* amorphous InGaZnO4 (cooled at 270 K/ps), Zn atom (bonded to 4 O; 4.00 Å from the defect) at an O vacancy holding one H (charge -1; as H on metal; the missing O was bonded to 1 In, 1 Ga and 2 Zn; nearest metals Ga at 1.9 Å, Zn at 2.4 Å, Zn at 2.5 Å, In at 2.9 Å and Ga at 3.4 Å): LAK on r2SCAN geometries (remark: such values missed their lab check; a learned potential made the glass; it may ionize in a larger cell; metals trap two of the electrons, and in HSE06 such forms are almost never as stable as charge +1) zinc-67 quadrupolar coupling C_Q -27.8 MHz